Compound & Symmetry & System & Method & Remark & Result \\
\hline
originally adsorbate-free (111) facet of bixbyite Y2O3 after an uptake of 3.1 HBr per nm² & - & removal of one surface atom as H2O(g), 1.94 nm² surface cell & r2SCAN+rVV10 & not checked against measurements; a rebuilt layer, which a real surface needn't reach; an upper bound & ΔE_removal at the most favorable site found, with any ligands drawn from the surface 2.01 eV \\
the reaction CH3Cl* → CH3* + Cl* on Al-terminated NiAl(100) & - & - & optB88-vdW//rev-vdW-DF2 & the same calculation in rev-vdW-DF2 missed its lab check & activation energy (Ea) relative to the adsorbed reactant state 0.18 eV; apparent activation energy relative to the gas-phase reactant -0.33 eV \\
V_O–H complex near the Si(001)/SiO2 interface & - & in the amorphous SiO2, 0.5 Å away from interface 1 & HISS & one site in one model; a metastable level in HSE06; the passivant doesn't stay bonded at the defect; its rebonding leaves an atom further out short of a bond; the same calculation in HSE06 missed its lab check & (+3/+2) charge transition level above the Si VBM 0.04 eV \\
polar orthorhombic Hf0.5Zr0.5O2 (space group 29) with cation-site Ca at 6.25% and compensating O vacancies on 3.12% of the O sublattice & - & (111) film with εxx = εyy = -2% in the film plane, one Hf15Zr15Ca2O62 SQS supercell, homogeneous reversal, former spacer layers carrying the polarization afterwards and former polar layers acting as spacers & HSE06 on r2SCAN+rVV10 geometries & - & computed electronic band gap (at the transition state) 5.18 eV \\
Ta(CH3)Cl2 adsorbed on (10-11)-oriented ε-TaN terminated by nitrogen atoms & - & - & rev-vdW-DF2 & - & length of the longest C-H bond within the adsorbed species 1.16 Å; length of the longest Ta-Cl bond within the adsorbed species 2.50 Å \\
the reaction Ru(dmbd)(CO)3* → Ru(dmbd)(CO)2* + CO* on Al-terminated RuAl(100) precovered with 1.9 CH3CH(CH2)CH3 per nm² & - & 1.61 nm² cell, dmbd: 2,3-dimethylbutadiene & RPBE//rev-vdW-DF2 & the saddle has no imaginary mode on a rigid slab; any barrier to entering the layer is left out & apparent activation energy relative to the gas-phase reactant 1.16 eV \\
clean AlAs(110) surface & - & reaction Si2H6(g) → SiH3* + SiH3* (dissociative adsorption; SiH3 goes to the Al atom and SiH3 to the As atom) at two bonded surface atoms (bare Al and bare As), 1.36 nm² supercell & HSE06-D3(BJ)//r2SCAN+rVV10 & not checked against measurements & energy of adsorption of the unreacted species (exothermic taken as negative) -1.00 eV; E_rxn of the product vs. separated reactants -1.27 eV \\
amorphous Al2O3 surface with an F coverage of 7.2 nm⁻² & - & ligand transfer F* + HI → I* + HF, which hands I to a top Al atom (originally bonded to 2 O and 2 F), 1.11 nm² surface cell & ωB97M-V//r2SCAN+rVV10 & not checked against measurements; one patch of a glass that a learned potential made; the surface is metastable, as it has a lower form & adsorption energy of the unreacted molecule (negative = exothermic) -0.56 eV; reaction energy at infinite separation of both reactants and products 0.32 eV; reaction energy from the separated reactants to the adsorbed products, before desorption 0.16 eV; E_des of the gaseous product 0.15 eV \\
Nb4N3 & I4/mmm & O in an interstitial position (O(i)), preferred site, O from H2O with H2 evolution & PBEsol on rescaled r2SCAN geometries & not checked against measurements; the lowest interstitial has a host atom off its site, which may take a high barrier to reach; in the undisturbed crystal it would dissolve less, bind to vacancies more strongly and perhaps move faster & solution energy without ZPE correction -0.04 eV; heat of solution with the ZPE correction calculated in r2SCAN -0.27 eV \\
wurtzite AlN with Mg on 8.33% of the cation sites and Sn on 8.33% of the cation sites & - & stress-free, one quasi-random Al40Mg4Sn4N48 cell, uniform polarization reversal through the layered hexagonal structure & HSE06 on r2SCAN+rVV10 geometries & not checked against measurements & polarization switching barrier 216.4 meV per formula unit \\
ordinary bond between two Si atoms near the boundary between SiO2 and Si0.75Ge0.25(001) epitaxially strained to Si & - & within Si0.75Ge0.25, 1.6 Å from interface no. 1 & HISS & one site in one model; one charge is only metastable; the same calculation in HSE06 missed its lab check & ε(+2/+1) − E_VBM, Si0.75Ge0.25 -0.19 eV; ε(+2/0) − E_VBM, Si0.75Ge0.25 -0.61 eV; ε(+1/0) − E_VBM, Si0.75Ge0.25 -1.02 eV \\
trinickel silicide & Pm-3m & Sc-for-Si substitution (ScSi) & PBEsol on r2SCAN geometries & not checked against measurements & dissolution energy of Sc with elemental bulk Sc and Si as reference states 0.83 eV \\
dissociation of SiH3N(C(CH3)(NCH3))(CH3)* into Me-amd* and SiH3* on Co(0001) & - & Me-amd: N,N'-dimethylacetamidinate & harmonic transition-state theory on optB88-vdW//rev-vdW-DF2 & the same calculation in rev-vdW-DF2 missed its lab check on barriers; it probably has a faster way to split; only an estimate, as no saddle converged; a reactant or product has no intact minimum & log10 kb (s⁻¹ per site, unit coverages) at 300 °C -5.3 \\
O/Mo(110) (2×1), 0.5 ML in threefold hollow sites & - & band of the torsion of CH3 bonded to N (one mode per cell) at the reacting site after the step SiMe3(NMe2) → SiMe3* + NMe2*, cell area 1.1 nm² & r2SCAN+rVV10 & the product may have lower forms & relative contribution of the named vibration to the band 46 % \\
(0001) surface of β-Si3N4 terminated by F (6.0 nm⁻²) and NH (6.0 nm⁻²) & - & etch step (*N)2(*NH)SiF + CH3F(g) → (*N)2SiF2 + *NH(CH3) (CH3F breaking the Si-N back bond (to *NH)), 1.50 nm² surface cell & RPBE//r2SCAN+rVV10 & not checked against measurements; the path runs on past a lower adduct & product energy minus the sum of the isolated reactant energies 2.95 eV \\
rhombohedral lanthanum aluminate & - & F–vacancy defect pair (FO–VLa), most stable configuration of each charge state & HSE06 hybrid DFT & rough, as the host's stress is far from linear; the supercell may bias an open shell's anisotropy; not checked against measurements & strain derivative of the formation energy in charge state 0 under tensile biaxial strain in the (001) plane 0 meV/%; minimum ∂E_form/∂ε over orientations, uniaxial tension along [100] with lateral relaxation, charge state 0 -8 meV/%; dE_f/dε for uniaxial stress ∥ [100] (ε > 0 in tension, q = 0, max. over orientations) 15 meV/% \\